Computed values

Within r²SCAN, Al₈Ni₃Y₃ (space group C2/m, monoclinic) is found to have a product of resistivity and electron mean free path along the least favourable axis of 34.1 ×10⁻¹⁶ Ω m². Au₄TiMg (space group P4/mmm, tetragonal) was studied in r²SCAN, where its product of resistivity and electron mean free path along the least favourable axis equals 19.3 ×10⁻¹⁶ Ω m². Within r²SCAN, Ti2Mn2Sn (space group Cmmm) is found to have a product of resistivity and electron mean free path along the least favourable axis of 18.3 ×10⁻¹⁶ Ω m² and a transport spin polarization Pt of 21 %. Within r²SCAN, Sc₃Si₂ (space group P4/mbm, tetragonal) is found to have a product of resistivity and electron mean free path along the least favourable axis of 26.2 ×10⁻¹⁶ Ω m² and a transport spin polarization Pt of 27 %. Zr₂NiTe₄ (space group Cm, monoclinic) was studied in r2SCAN+rVV10, where its product of resistivity and electron mean free path along the least favourable axis equals 147 ×10⁻¹⁶ Ω m². Within r²SCAN, OsLuB₄ (space group Pbam, orthorhombic) is found to have a product of resistivity and electron mean free path along the least favourable axis of 33.3 ×10⁻¹⁶ Ω m². Within r²SCAN, Pb₃Sr₉N₂ (space group P-3m1, trigonal) is found to have a product of resistivity and electron mean free path along the least favourable axis of 54.9 ×10⁻¹⁶ Ω m² and a transport spin polarization Pt of -13 %. Sr₇Ge₃N₂ (space group Cmmm, orthorhombic) was studied in r²SCAN, where its product of resistivity and electron mean free path along the least favourable axis equals 447 ×10⁻¹⁶ Ω m².